{"compound": "antipolar orthorhombic (Pbca) ZrO2 with S on 6.25% of the anion sites", "system": "stress-free, Zr32O60S4 cell", "method": "r2SCAN+rVV10", "CN_eff(Zr)": 6.5, "mean bond length at Zr sites [Å]": 2.162, "CN_eff(O)": 3.4, "mean bond length at O sites [Å]": 2.154, "CN_eff(S)": 4.0, "mean bond length at S sites [Å]": 2.564}
{"compound": "perovskite SrZrO3 with 1 C for Zr in 8 formula units", "system": "stress-free, space group P1", "method": "r2SCAN+rVV10", "remark": "not checked against measurements", "CN_eff(Zr)": 5.6, "maximum deviation of zirconium from its ideal crystallographic position [Å]": 0.15, "average distance from C to its bonded neighbors [Å]": 1.293, "length of the shortest bond to any carbon atom [Å]": 1.288, "CN_eff(C)": 3, "maximum deviation of carbon from its ideal crystallographic position [Å]": 1.18}